Simulation summary

Ag2CuIn [P3m1], at 5 GPa by DFT-r2SCAN (remark: doubtful) → ⟨vF⟩ 9.307 10⁵ m/s
GaAlSe3 [C2/m], at 0.5 GPa by HSE06@PBE → computed min. direct gap 0.958 eV
Ti2CoCu [P4/mmm] by WC → N(E) within ~0.2 eV of EF 1.307 states/eV per atom, ⟨vF⟩ 2.434 10⁵ m/s
YCo4C [P6/mmm] by DFT-PBE → total magnetic moment per atom 0.47 Bohr magnetons per atom